Computed values

| crystal | symmetry | system | functional | remark | result |
|---|---|---|---|---|---|
| ScLaSi2O7 | C2, monoclinic | ε_biax = +1.6% in the (010) plane | PET-MAD-S 1.6+D3(BJ) (machine-learned potential) | - | volume 12.8 Å³/atom |
| AlYO3 | I4/mcm, tetragonal | under 16 GPa | TASK | - | calculated direct band gap 5.054 eV |
| CoRu | R-3m, rhombohedral | - | DFT-PBEsol | not the ground state | volume 11.9 Å³/atom |
| TiHfO4 | P-4m2, tetragonal | fixed HfSnO4 cell | DFT-PBE | - | average nearest-neighbor distance 2.011 Å; mean bond length between the Ti site and its 4 nearest neighbours 1.987 Å |
| Ti2Ni2AlSb | R3m | - | PET-OMat-S (machine-learned potential) | - | volume 16.5 Å³/atom |
| WTaC2 | P4/mmm, tetragonal | ε_biax = +1.2% in the (001) plane | DFT-PBEsol | - | volume 10.8 Å³/atom |
| Ga3NPAs | P3m1, trigonal | ε_biax = -1.2% in the (11-20) plane | DFT-PBE | - | unit-cell parameter a 3.718 Å; c-axis length 9.122 Å; ρ_calc 4.949 g/cm³; average nearest-neighbor distance 2.188 Å; shortest N–neighbor distance in the first coordination shell 1.964 Å; largest N–ligand distance in the first coordination shell 2.241 Å |
| WV | R-3m, rhombohedral | - | WC | doubtful: it includes the strain energy of another functional's geometry | energy per atom referenced to the Cmmm structure 374.9 meV per atom |
| WNb | Cmme, orthorhombic | - | DFT-PBEsol | - | volume 16.5 Å³/atom |
| SiO2 | Fd-3m | -2.4% uniaxial strain along [111] | DFT-PBE | - | energy relative to the unstrained structure 6.674 meV per atom; uniaxial stress (tension positive) -4.912 GPa |
| CuTa | R-3m, rhombohedral | ε_biax = +0.75% in the (0001) plane | DFT-PBEsol | - | unit-cell parameter a 2.781 Å; c-axis length 13.63 Å; ρ_calc 13.34 g/cm³; average nearest-neighbor distance 2.781 Å; shortest Ta–neighbor distance in the first coordination shell 2.781 Å; largest Ta–ligand distance in the first coordination shell 2.782 Å |
| AgSb2Au | Cmmm, orthorhombic | - | DFT-PBE | - | volume 23.9 Å³/atom |